Calculated properties

Calculations on Zn_Ta in M-GdTaO₄ (substitution level 1/8) with HSE06 yield a theoretical width of the largest electronic gap close to EF of 3.964 eV, a theoretical ε(lowest unoccupied) − ε(highest occupied) of 0.294 eV, a total spin magnetic moment of the cell of 53 μ_B and a maximum atom-resolved spin moment of 6.847 μ_B.
Calculations on the (11-20) surface of RbMoTeO₆ (space group No. 149) (t_film = 5.3 Å) with LDA (remark: doubtful: the cell's symmetry or starting geometry may have kept it from a lower structure) yield an electronic DOS in a window of about ±0.2 eV centered on the Fermi energy of 0.043 states/eV per atom.
Calculations on Pd substituting for Ni in Ni2VPO7 (space group Cm) (1 in 6) with r2SCAN (remark: doubtful: a missing or small moment may come from starting with too little spin, or none) yield a total spin magnetic moment of the cell of 10 μ_B.
Calculations on Li₆AsBi (space group No. 38) with PBEsol yield a unit cell dimension a of 8.091 Å, a lattice parameter b of 4.554 Å, a lattice constant c of 7.877 Å, a density ρ of 3.725 g/cm^3, a nearest-neighbor distance averaged over all atoms of 2.597 Å and a mean Bi–neighbor distance (11 nearest neighbors) of 2.853 Å.
With HISS, we obtain for the (110) surface of Zr-Pd-In compound ZrPdIn₂ (space group No. 123) (t_film = 6.8 Å) a workfunction of 4.21 eV.
Calculations on Hg_Zn in Pt-Cu-Zn compound PtCu₆Zn (space group No. 123) (substitution level 1/4) with r2SCAN yield a unit cell dimension a of 5.190 Å, a lattice constant c of 3.693 Å, an average distance from the impurity site to the 12 nearest atoms of 2.650 Å and a relative variation of the volume per atom of 1.806 %.
With r²SCAN+D3(BJ)-ATM, we obtain for the (010) surface of titanium tantalum oxide (TiTaO₄) (space group No. 13) (t_film = 11.3 Å) an electron affinity χ of 4.15 eV.
With PBEsol, we obtain for Zn_Al in yttrium iridium aluminum silicide (YIrAl₄Si₂) (space group No. 123) (substitution level 1/16) (remark: doubtful) a ΔE_sub of 0.30 eV.
Calculations on the Ag-Cu-Al compound AgCuAl₃ (space group No. 107) with r2SCAN yield a unit cell dimension a of 2.794 Å, a lattice constant c of 19.34 Å, a density ρ of 5.550 g/cm^3, a nearest-neighbor distance averaged over all atoms of 2.675 Å and a shortest interatomic distance of 2.586 Å.
Calculations on MgSbSe₃ (space group No. 148) with r²SCAN+D3(BJ) yield a heat of formation of -0.60 eV atom⁻¹.
With MACE-MPA-0 (machine-learned potential), we obtain for the (110) surface of Ti4CrN5 (space group I4/mmm) (8.4 Å film) (remark: not the ground state) a specific surface energy of 1.20 J m-2.
Calculations on Pb_Ge in titanium germanide (Ti₅Ge₃) (space group No. 193) (substitution level 1/12) with TM yield an electronic DOS in a window of about ±0.4 eV centered on the Fermi energy of 0.754 states/eV per atom.
Calculations on In2PAs (space group P4/mmm) with r2SCAN yield a V/N of 21.9 Å³/atom.
Calculations on Pb_In in titanium indium nitride (Ti₃InN) (space group No. 12) (substitution level 1/6) with LDA yield an electronic DOS in a window of about ±0.4 eV centered on the Fermi energy of 0.709 states/eV per atom.
With EAM (force field), we obtain for the Pd-Cu compound Pd₈Cu (space group No. 139) an incompressibility of 189 GPa.
With PBEsol, we obtain for the (110) surface of Ti-W-Ru compound Ti₄WRu₃ (space group No. 123) (t_film = 10.8 Å) a theoretical band gap Eg of 0.00 eV.
Calculations on Cr_Mn (next to 6 Co and 2 Mn) in Mn-Co compound Mn₄Co₃ (space group No. 148) (substitution level 1/16) with PBEsol (remark: doubtful) yield a ΔE_sub of 0.30 eV.
With PBEsol, we obtain for the Sr-Mg-Ag compound SrMg₄Ag₂ (space group No. 136) a theoretical band gap Eg of 0.00 eV.
With r2SCAN, we obtain for Sbᵢ× in Al₈P₆AsSb (space group No. 38) (32-atom supercell) a maximum atomic displacement in the host lattice of 1.918 Å.
With PBEsol, we obtain for the (100) surface of Ta-Nb-W compound TaNb₂W₈ (space group No. 12) (t_film = 7.8 Å) a workfunction of 3.98 eV.
With PBEsol, we obtain for v_Ag× in Au-Ag compound Au₃Ag (space group No. 65) (32-atom supercell) an electronic DOS in a window of about ±0.4 eV centered on the Fermi energy of 0.280 states/eV per atom.
With HSE06, we obtain for indium gallium aluminum arsenide (InGaAlAs₃) (space group No. 5) a theoretical width of the largest electronic gap close to EF of 1.371 eV and a theoretical ε(lowest unoccupied) − ε(highest occupied) of 1.371 eV.
Calculations on indium gallium aluminum oxide (In₂GaAlO₆) (space group No. 148) with HSE06 yield a heat of formation of -2.02 eV atom⁻¹.
With PBEsol+DMFT, we obtain for Bᵢ× in Ti-Ir-Al compound TiIrAl₃ (space group No. 221) (30-atom supercell) a largest screened d-shell local moment in the paramagnetic phase of 0.611 μ_B and a max. d-shell μ_inst of 1.754 μ_B.
Calculations on a nanosheet of CdI2-type CoBr₂ (4-layer slab) with mTASK yield a maximum atom-resolved spin moment of 2.734 μ_B.
Calculations on Ni_Au in cesium gold arsenide (Cs₅AuAs₂) (space group No. 166) (substitution level 1/4) with PBEsol+SOC yield a total spin magnetic moment of the cell of 0.996 μ_B, a maximum atom-resolved spin moment of 0.602 μ_B and a maximum on-site orbital magnetic moment (absolute value) of 0.207 μ_B.
With PET-OMat-S (machine-learned potential), we obtain for ZnAlGaSeTe3 (space group P1) an incompressibility of 31 GPa.
With PBEsol, we obtain for the (100) surface of Ruddlesden-Popper Ba₂ZrO₄ (t_film = 6.3 Å) an IP of 3.69 eV.
With r²SCAN+D3(BJ), we obtain for the (010) surface of CuSbS (space group No. 62) (t_film = 5.9 Å) an IP of 4.99 eV.
Calculations on the (110) surface of Mg3ZnIn2 (space group P4/mmm) (8.9 Å film) with PBEsol yield a theoretical band gap Eg of 0.00 eV.
Calculations on B substituting for Si in NaInSi2O6 (space group C2/c) (1 in 8) with HSE12s (remark: doubtful) yield a theoretical width of the largest electronic gap close to EF of 3.465 eV.
With r2SCAN, we obtain for the (100) surface of Y-Pt-In compound Y₂Pt₂In (space group No. 127) (t_film = 3.8 Å) a theoretical band gap Eg of 0.00 eV.